DFT results

formula	space group	case	theory	remark	result
SnPb2CdZnSe5	Cm	-	PET-OMat-S (machine-learned potential)	-	largest normal-mode wavenumber at the simulation cell's Brillouin-zone center 173.6 cm-1
In4SbAs2P	P-42m	-	GFN1-xTB (tight binding)	-	largest normal-mode wavenumber at the simulation cell's Brillouin-zone center 317.5 cm-1
weberite-type Na2NiGaF7	-	-	PET-OMat-S+D3(BJ) (machine-learned potential)	not the ground state	largest normal-mode wavenumber at the simulation cell's Brillouin-zone center 572.0 cm-1
rock-salt strontium selenide	Fm-3m	-	GGA-PBE	-	largest normal-mode wavenumber at the simulation cell's Brillouin-zone center 140.0 cm-1
Zn3HgTe4	P-43m	-	Stillinger-Weber (force field)	-	largest normal-mode wavenumber at the simulation cell's Brillouin-zone center 270.7 cm-1; mixing energy relative to HgTe and ZnTe in the F-43m structure 5.955 meV atom⁻¹
Li3Sb	Immm	-	BLYP	-	largest normal-mode wavenumber at the simulation cell's Brillouin-zone center 376.6 cm-1
alpha-quartz-type gallium arsenate	-	-	GGA-PBEsol	-	largest normal-mode wavenumber at the simulation cell's Brillouin-zone center 921.7 cm-1
Ga6Te3SeS2	-	sheet	PET-MAD-S 1.6 (machine-learned potential)	-	largest normal-mode wavenumber at the simulation cell's Brillouin-zone center 311.2 cm-1
Cd2TeSe	P-4m2	-	GGA-PBEsol	-	largest normal-mode wavenumber at the simulation cell's Brillouin-zone center 173.3 cm-1; mixing energy relative to CdTe and CdSe in the F-43m structure 13.54 meV atom⁻¹
AlB2-type niobium diboride	-	-	PET-MAD-S 1.6 (machine-learned potential)	-	largest normal-mode wavenumber at the simulation cell's Brillouin-zone center 758.6 cm-1
Ge2BiSb3Te2Se6	Cm	-	PET-OMat-S (machine-learned potential)	-	largest normal-mode wavenumber at the simulation cell's Brillouin-zone center 213.6 cm-1
In3GaTe4	I422	-	MACE-MPA-0 (machine-learned potential)	-	largest normal-mode wavenumber at the simulation cell's Brillouin-zone center 180.9 cm-1
LaLuAl2O6	Imm2	-	GGA-PBEsol	-	largest normal-mode wavenumber at the simulation cell's Brillouin-zone center 746.4 cm-1
perovskite potassium bismuthate	-	-	GGA-PBE	-	largest normal-mode wavenumber at the simulation cell's Brillouin-zone center 583.1 cm-1
Cd2SeS	P-4m2	-	LAK	-	largest normal-mode wavenumber at the simulation cell's Brillouin-zone center 263.9 cm-1
antimony phosphide	P2_1	-	LDA	-	largest normal-mode wavenumber at the simulation cell's Brillouin-zone center 296.8 cm-1
yttrium scandate	R-3	-	GGA-PBEsol	-	largest normal-mode wavenumber at the simulation cell's Brillouin-zone center 609.4 cm-1
Y2Sc2In2GaN7	Imm2	-	r²SCAN	-	largest normal-mode wavenumber at the simulation cell's Brillouin-zone center 638.5 cm-1
cubic SrSnO3	Pm-3m	-	GGA-PBEsol	-	largest normal-mode wavenumber at the simulation cell's Brillouin-zone center 810.9 cm-1
Ga2AlInAs2Bi2	Pm	-	PBE+D3	-	largest normal-mode wavenumber at the simulation cell's Brillouin-zone center 308.9 cm-1
Al3InPAs3	Pm	-	MACE-MPA-0 (machine-learned potential)	-	largest normal-mode wavenumber at the simulation cell's Brillouin-zone center 371.9 cm-1; mixing energy relative to In4PAs3 and Al4PAs3 in the Pm structure 23.35 meV atom⁻¹
Sn4S6TeSe	Pm	-	PBE+D3(BJ)	-	largest normal-mode wavenumber at the simulation cell's Brillouin-zone center 309.8 cm-1; mixing energy relative to Sn2S3Se and Sn2S3Te in the P21/m structure 3.695 meV atom⁻¹
SiC3	P-4m2	-	GGA-PBE	-	largest normal-mode wavenumber at the simulation cell's Brillouin-zone center 1039 cm-1
HfTi2Ta3N6	Pmm2	-	PET-OMAD-S (machine-learned potential)	-	largest normal-mode wavenumber at the simulation cell's Brillouin-zone center 624.3 cm-1
B6C3SeS2	-	isolated sheet	SevenNet-l3i5 (machine-learned potential)	-	largest normal-mode wavenumber at the simulation cell's Brillouin-zone center 875.7 cm-1
HfZr3O8	I-42m	-	GGA-PBE	-	largest normal-mode wavenumber at the simulation cell's Brillouin-zone center 688.5 cm-1; mixing energy relative to ZrO2 and HfO2 in the P42/nmc structure 0.614 meV atom⁻¹
Zn2SeS	P-4m2	-	rev-vdW-DF2	-	largest normal-mode wavenumber at the simulation cell's Brillouin-zone center 292.7 cm-1; mixing energy relative to ZnS and ZnSe in the F-43m structure 11.80 meV atom⁻¹
Zn4Te3S	P-43m	-	PBE+U+D3(BJ)	-	largest normal-mode wavenumber at the simulation cell's Brillouin-zone center 263.0 cm-1; mixing energy relative to ZnTe and ZnS in the F-43m structure 40.70 meV atom⁻¹
Y2Sc2Ga3N7	Imm2	-	PET-OMat-S (machine-learned potential)	-	largest normal-mode wavenumber at the simulation cell's Brillouin-zone center 635.6 cm-1
Ge4Bi3SbTe10	Pm	-	MACE-MPA-0 (machine-learned potential)	-	largest normal-mode wavenumber at the simulation cell's Brillouin-zone center 157.9 cm-1; mixing energy relative to Ge2Sb2Te5 and Ge2Bi2Te5 in the Cm structure 0.574 meV atom⁻¹
magnesium metasilicate	C2/m	-	rigid-ion Morse (force field)	-	largest normal-mode wavenumber at the simulation cell's Brillouin-zone center 983.3 cm-1
Mg3PbO4	I4mm	-	SevenNet-l3i5+D3(BJ) (machine-learned potential)	-	largest normal-mode wavenumber at the simulation cell's Brillouin-zone center 588.4 cm-1